Computed values

* zinc tungstate (ZnWO4) (P21/c), (001) surface, 7.7 Å thick film: r2SCAN+rVV10 surface energy 1.22 J/m2
* (110) Ba4SbBr5 surface (C2/m), 19.0 Å thick film: LDA (remark: doubtful: it includes the strain energy of another functional's geometry) surface energy 0.36 J/m2
* (101) WMo4Si3 surface (I4/mcm), 8.7 Å thick film: r2SCAN surface energy 2.44 J/m2
* (100) CdHgS2 surface (P-4m2), 18.6 Å thick film: r2SCAN surface energy 0.35 J/m2
* (11-20) La6Co2Pd surface (P-31m), 10.4 Å thick film: r2SCAN+rVV10 surface energy 0.94 J/m2
* VFe4AlSi2 (R-3m), (11-20) surface, 7.8 Å film: PET-OMat-S (machine-learned potential) surface energy 2.33 J/m2
* (10-10) Ca6AuSb2 surface (P-62m), 14.2 Å thick film: PBEsol surface energy 0.60 J/m2
* MnCo3B2 (Fmm2), (110) surface, 7.2 Å film: HSE06 (remark: doubtful: it includes the strain energy of another functional's geometry) surface energy 2.01 J/m2
* (10-11) Ti8Ta6Al surface (R-3), 11.8 Å thick film: EAM (force field) surface energy 1.94 J/m2
* (110) Fe2Ni3Cu surface (P4/mmm), 7.0 Å thick film: HSE06 (remark: doubtful: it includes the strain energy of another functional's geometry) surface energy 1.74 J/m2
* (110) ZnSn4 surface (Ccce), 11.3 Å thick film: WC (remark: doubtful: it includes the strain energy of another functional's geometry) surface energy 0.55 J/m2
* (10-10) Mg6RhBi2 surface (P-62m), 14.0 Å thick film: r2SCAN+SOC (remark: doubtful: it includes the strain energy of another functional's geometry) surface energy 0.43 J/m2
* radium fluoride (RaF2) (Fm-3m), (110) surface, 11.2 Å thick film: PBEsol surface energy 0.41 J/m2
* LuBiO3 (R3c), (11-20) surface, 8.8 Å film: PBEsol surface energy 1.06 J/m2
* (100) W2Mo8Cr surface (C2/m), 7.6 Å thick film: MACE-MPA-0 (machine-learned potential) surface energy 3.48 J/m2
* Sc2AsTe (P63/mmc), (11-20) surface, 9.8 Å film: HSE06 (remark: doubtful: it includes the strain energy of another functional's geometry) surface energy 1.06 J/m2
* (010) Y3Sc2InN6 surface (Cmmm), 14.2 Å thick film: SevenNet-0 (machine-learned potential) surface energy 1.00 J/m2
* (100) Rb4OBr2 surface (I4/mmm), 8.1 Å thick film: optPBE-vdW surface energy 0.24 J/m2
* ZrAg4 (Immm), (001) surface, 7.3 Å film: vdW-DF-cx (remark: doubtful: it includes the strain energy of another functional's geometry) surface energy 1.29 J/m2
* (010) BiIn3S6 surface (P21/m), 7.7 Å thick film: r2SCAN surface energy 0.42 J/m2
* (100) MoRh4Pt4 surface (I4/mmm), 8.2 Å thick film: MACE-MPA-0 (machine-learned potential) surface energy 2.20 J/m2
* (101) NiAuIn4 surface (P4/mmm), 11.0 Å thick film: PBEsol surface energy 0.88 J/m2
* (010) orthorhombic iron tetraboride surface, 7.9 Å thick film: MACE-MPA-0 (machine-learned potential) surface energy 3.09 J/m2
* TiFe2Al (Fm-3m), (110) surface, 6.1 Å film: EAM (force field) surface energy 1.51 J/m2
* Cs2SnBr4I2 (I4/mmm), (100) surface, 7.9 Å film: PBEsol surface energy 0.08 J/m2
* (11-20) Ca2BiS surface (R-3m), 6.0 Å thick film: optPBE-vdW (remark: doubtful: it includes the strain energy of another functional's geometry) surface energy 0.81 J/m2
* triuranium silicide (U3Si) (I4/mcm), (101) surface, 9.7 Å thick film: HSE06 (remark: doubtful: it includes the strain energy of another functional's geometry) surface energy 1.80 J/m2
* (110) TaPt surface (P4/mmm), 9.9 Å thick film: HSE06 (remark: doubtful: it includes the strain energy of another functional's geometry) surface energy 2.82 J/m2
* (001) YCu4As2 surface (P42/mnm), 9.7 Å thick film: PBEsol surface energy 1.24 J/m2
* (010) TiNiAl6 surface (C2/m), 3.9 Å thick film: PET-OMat-S (machine-learned potential) surface energy 1.31 J/m2
* AgInSe2 (Pna21), (010) surface, 17.1 Å film: optB86b-vdW (remark: doubtful: it includes the strain energy of another functional's geometry) surface energy 0.40 J/m2
* NiVO4 (C2/c), (110) surface, 4.5 Å film: BLYP (remark: doubtful: it includes the strain energy of another functional's geometry) surface energy 0.39 J/m2